crystal, symmetry, system, functional, remark, surface energy [J/m^2]
Y3In2N5, R-3m, "(11-20) surface, 5.2 Å film", LDA, doubtful: it includes the strain energy of another functional's geometry, 2.37
ordered Cd0.5Zn0.5Se(11-20) surface, P3m1, 12.4 Å film, PBEsol+D3(BJ), doubtful: it includes the strain energy of another functional's geometry, 0.51
TaVH(010) surface, Fdd2, 4.5 Å film, r2SCAN+rVV10, doubtful: it includes the strain energy of another functional's geometry, 2.17
ordered In0.5Ga0.5P(11-20) surface, P3m1, 6.1 Å film, PET-OMat-S (machine-learned potential), -, 0.57